PBEsol on r2SCAN+rVV10 geometries run on c-HfO2 (111) slab in vacuum (Fm-3m, 5 cation layers), 2 H2O(ads) per side per cell, cell area 44 Å² (remark: not checked against measurements; the film left that phase as it relaxed, and what it became depends on the search; sensitive to the arrangement of H) finished: abs. face-to-face vacuum-level offset = 0.00 eV
r2SCAN on r2SCAN+rVV10 geometries run on free-standing (011) slab of monoclinic (P21/c) ZrO2 with 8 cation layers, 3 H2O(ads) per side per cell, cell area 38 Å² (remark: not checked against measurements; sensitive to the arrangement of H) finished: abs. face-to-face vacuum-level offset = 0.00 eV
PBEsol on r2SCAN+rVV10 geometries run on free-standing (-111) slab of monoclinic (P21/c) Hf0.5Zr0.5O2 with 2 cation layers, layered Hf/Zr ordering, 4 adsorbed H2O per face, 44 Å² surface cell (remark: not checked against measurements; some molecules are loosely bound and turn easily; sensitive to the arrangement of H) finished: abs. face-to-face vacuum-level offset = 0.01 eV